Simulation summary

| compound | symmetry | system | experiment | method | remark | result |
|---|---|---|---|---|---|---|
| Cl_O defect in a-In-Ga-O (In/Ga = 1/2) | - | at an O site originally bonded to Ga at 1.82 Å, In at 2.10 Å, In at 2.21 Å | - | DFT-r2SCAN | a learned potential made the glass; not checked against measurements; one site in one model | O-vacancy filling reaction energy vs. ½Cl₂ (q_empty = 0, q_filled = +1, E_F at CBM, favorable below zero) -2.53 eV; O-vacancy filling reaction energy vs. ½Cl₂ (q_empty = +2, q_filled = +1, E_F at CBM, favorable below zero) -2.73 eV |
| pristine Cu(100) | - | C atom (bonded to H, N and C, and to Cu of the surface; one of 2 alike) of intact adsorbed pyridine, coverage 0.99 per nm² | - | r2SCAN ΔSCF on r2SCAN+rVV10 geometries | not checked against measurements | core-level C 1s binding-energy shift (relative to C bonded to H, N and C in gaseous pyridine, after adding the adsorbate-free surface's work function) -1.85 eV; initial-state part of the C 1s shift (relative to C bonded to H, N and C in gaseous pyridine, after adding the adsorbate-free surface's work function) 1.52 eV; final-state (screening) part of the C 1s shift (relative to C bonded to H, N and C in gaseous pyridine, after adding the adsorbate-free surface's work function) -3.37 eV |
| H at the coincidence interface of Cu(111) with C-terminated 3C-SiC(-1-1-1) | - | one solute atom per 0.72 nm², matched at 13:9 surface cells, rotated by 13.9°, SiC strained by -1.4% and -1.4% | - | DFT-r2SCAN | not checked against measurements; an idealized interface, with no sites tried inside the SiC | free-surface segregation energy (interstitial, bulk Cu reference, solute on the Cu fracture face, negative = binding) -0.76 eV |
| HfCl₄ adsorbed on the clean Nb(110) surface | - | coverage 0.81 per nm², reacted: split into HfCl2 (on Nb) and 2 × Cl (on Nb), 2 Hf-Cl bonds opened | - | r2SCAN+rVV10 | this method missed its lab check; other products may be lower | energy of reactive adsorption from the gas phase, negative for exothermic adsorption -3.59 eV |
| the reaction HCOOH* → HCO* + OH* on Ru(0001) precovered with 1.3 (EtCp) per nm² | - | 1.59 nm² cell | - | optB88-vdW//rev-vdW-DF2 | not checked against measurements; an adsorbed state may be short-lived | ΔE of reaction with adsorbates at infinite separation -0.62 eV |
| NH₃-induced splitting of SiF₃-OSi(OH)₃ (SiO₂ model cluster) at its Si–O bond under aqueous conditions | - | 3 further explicit waters, etchant at 1 mol/L, associative path | - | ωB97M-V/C-PCM//B3LYP-D4 | this method missed its lab check | Gibbs energy change ΔG for forming the prereaction complex from the separated reactants at 25 °C 17.1 kJ/mol; Gibbs free energy change at 25 °C from the separated reactants to transition state 1 (Si-N bond-forming step) 28.3 kJ/mol; free energy of intermediate 1 (adduct) at 25 °C with respect to the separated reactants -11.1 kJ/mol; G_rel(TS2) at 25 °C (Si–O bond making, isolated reactants = 0) 9.6 kJ/mol; Gibbs free energy of the second intermediate (adduct) relative to the separated reactants at 25 °C -9.4 kJ/mol; Gibbs energy ΔG at 25 °C of the third intermediate (an adduct) referenced to infinitely separated reactants 25.8 kJ/mol |
| MoP | P-6m2 | - | a = 3.222, c = 3.191 Å (hexagonal) | DFT-r2SCAN | - | a 3.236 Å; unit-cell parameter c 3.181 Å |
| reaction Ni(iPr-amd)2* → Ni(CH3CH(CH3)NC(CH3)NC(CH3)CH3)(iPr-amd)* + H* on Al/Ni-terminated NiAl(110) precovered with 2.4 CH3 per nm² | - | 1.64 nm² cell, iPr-amd: N,N'-diisopropylacetamidinate | - | rev-vdW-DF2 | this method missed its lab check on clean surfaces' barriers; the surface itself rearranges; the clean surface was searched harder than the layer | change in transition-state energy from the clean surface, with both energies relative to the gas -0.21 eV |
| bare W(110) surface | - | reaction MoOCl4 → MoOCl3* + Cl* at a full inhibitor layer of butanal (bound by butanal → C4H7O* + ½ H2; 4.0 per nm²), 1.48 nm² cell | - | rev-vdW-DF2//r2SCAN+rVV10 | not checked against measurements; the inhibitors move aside, over an unknown barrier; the top may be a constrained point on the way into the layer | E_TS relative to the separated reactants -0.76 eV |
| TaP (tantalum monophosphide) | I4₁md, #109 | freestanding 2.28-nm-thick (001)-oriented thin film, 16 atomic layers, unlike faces with the top one Ta-terminated, 300 K, current along the more conductive in-plane <100> axis | - | PBEsol on rescaled r2SCAN geometries | not checked against measurements; functionals differ widely on its moments | width-normalized ballistic conductance at ΔE_F = -0.2 eV 13.8 G₀/nm; width-normalized ballistic conductance at ΔE_F = -0.1 eV 13.4 G₀/nm; width-normalized ballistic conductance at ΔE_F = +0.1 eV 9.90 G₀/nm; width-normalized ballistic conductance at ΔE_F = +0.2 eV 7.93 G₀/nm |
| one CH₄ molecule on suspended single-layer h-BN with a tetravacancy (one N plus its three neighbors) whose 6 edge atoms are substituted with O | - | at the transition state for passing through | - | r2SCAN+rVV10 | - | guest harmonic frequency ω (highest mode, sheet held rigid) 3372 cm⁻¹; ω_harm of the guest (2nd highest mode, fixed sheet) 3312 cm⁻¹; 3rd highest harmonic normal-mode frequency of the guest with all host atoms frozen 3215 cm⁻¹; harmonic vibrational wavenumber ν̃ of the guest, 4th highest mode, host atoms frozen 3118 cm⁻¹; harmonic vibrational wavenumber ν̃ of the guest, 5th highest mode, host atoms frozen 1596 cm⁻¹; harmonic vibrational wavenumber ν̃ of the guest, 6th highest mode, host atoms frozen 1571 cm⁻¹ |
| aqueous conversion of [Bi(OH)2(H2O)4]⁺ (roughly octahedral, singlet) to [Bi(OH)2(H2O)3]⁺ (square pyramidal, singlet) | - | balanced by liquid water | - | ωB97M-V/SMD//B3LYP-D4 with no outer waters | not checked against measurements | ΔG°(25 °C) -12.7 kJ/mol |
| gas-phase ligand-exchange reaction NbBr₅ + AlH₃ → NbHBr₄ + AlH₂Br | - | - | - | r2SCAN-D4//ωB97X-D3(BJ) | not checked against measurements | reaction enthalpy ΔH_r (298 K) -59.5 kJ/mol |
| vacant O site in amorphous In–Ga oxide (In:Ga = 3:1) | - | - | - | DFT-r2SCAN | a learned potential made the glass; probably too shallow; leaves out levels buried in the valence band; some of its traps are shallow in r2SCAN, and may ionise in a larger cell | standard deviation across sites of the occupied Kohn–Sham defect state energy, in the 0 charge state 0.26 eV |
| fcc Ir Σ11 (113)[11̄0] symmetric tilt grain boundary containing Mg solute | - | substituting for Ir 2.3 Å from the boundary plane, one solute atom per 0.86 nm² | - | DFT-r2SCAN | this method missed its lab check | impurity segregation energy with respect to the substitutional position in bulk Ir (negative = attractive) 0.05 eV |
| clean TiN(100) surface | - | benzenethiol adsorbed, 1.16 nm² cell, gas at 10 Pa | - | transition-state theory on rev-vdW-DF2//r2SCAN+rVV10 | not checked against measurements | common logarithm of the fraction of sites occupied by the intact molecule at equilibrium at 250 °C, disregarding reactions -4.1 |